Simulation summary

Formula & Symmetry & System & Method & Remark & Result \\
\hline
MoCuKN2 & No. 115 & - & GGA-PBE & doubtful & electronic DOS in a window of about ±0.2 eV centered on the Fermi energy 0.576 states/eV per atom \\
AuGaTe2 & R-3m & at 1 GPa & PBE+D3 & - & electronic DOS in a window of about ±0.2 eV centered on the Fermi energy 0.489 states/eV per atom; average electron speed at the Fermi level 8.610 10⁵ m/s \\
NbAlB4 & Pmmm & +2.4% biaxial strain in the (100) plane & r²SCAN+rVV10 & - & electronic DOS in a window of about ±0.2 eV centered on the Fermi energy 0.206 states/eV per atom \\
Zr2Au & No. 139 & - & r²SCAN & - & electronic DOS in a window of about ±0.2 eV centered on the Fermi energy 0.450 states/eV per atom; average electron speed at the Fermi level 4.479 10⁵ m/s \\
TiSSe & No. 160 & - & GGA-PBE & doubtful & electronic DOS in a window of about ±0.2 eV centered on the Fermi energy 0.247 states/eV per atom \\
Ti3TaSi2Ge2 & No. 47 & ε = +4.5% along [010], all other strain components zero & optB88-vdW & - & electronic DOS in a window of about ±0.2 eV centered on the Fermi energy 0.601 states/eV per atom \\
NbFeBa2O6 & No. 123 & - & GGA-PBE & not the ground state & electronic DOS in a window of about ±0.2 eV centered on the Fermi energy 0.243 states/eV per atom; spin polarization ratio near the Fermi energy -42.46 %; maximum atom-resolved spin moment 3.427 μB \\
Sn2SSe2Te & P3m1 & +2% biaxial strain in the (0001) plane, other dimensions held & PBEsol+D3(BJ) & - & electronic DOS in a window of about ±0.2 eV centered on the Fermi energy 0.212 states/eV per atom \\
NiCoSi4 & No. 123 & +1.5% [001] uniaxial strain & r²SCAN & - & electronic DOS in a window of about ±0.2 eV centered on the Fermi energy 0.185 states/eV per atom \\
InLuN2 & No. 123 & - & WC & doubtful & electronic DOS in a window of about ±0.2 eV centered on the Fermi energy 0.011 states/eV per atom \\
MoZr4N5 & C2/m & on the lattice of HfZr4N5 & GGA-PBEsol & - & electronic DOS in a window of about ±0.2 eV centered on the Fermi energy 0.454 states/eV per atom \\
Ru3CoSi4 & No. 6 & -0.75% [100] uniaxial strain & GGA-PBE & - & electronic DOS in a window of about ±0.2 eV centered on the Fermi energy 0.631 states/eV per atom; spin polarization ratio near the Fermi energy -4.00 %; maximum atom-resolved spin moment 0.491 μB; total energy per atom referenced to zero strain 0.705 meV/atom; uniaxial stress (+ tensile, − compressive) -2.156 GPa \\